## interstitial H near the interface of Si₃N₄ with GaN of either polarity, depth 1.0 Å in amorphous Si₃N₄ from interface 1 (Ga-polar (0001) GaN/a-Si₃N₄), q = +1: bonded to 1 N, q = -1: bonded to 1 Si
TASK results
remark: one site in one model; one charge is only metastable; the defect moves or rebonds away from this site; the same calculation in HSE06 missed its lab check
+1/0 trap level above the GaN valence band edge: 3.90 eV

## near-interface Ga dangling bond (three N neighbours) with an extra Cl, SiO₂ on GaN(11̄00), in the GaN, 0.6 Å away from interface 1
r2SCAN results
remark: one site in one model; one charge is only metastable; a lower structure may be missing; the same calculation in HSE06 missed its lab check
+1/0 trap level above the GaN valence band edge: -0.22 eV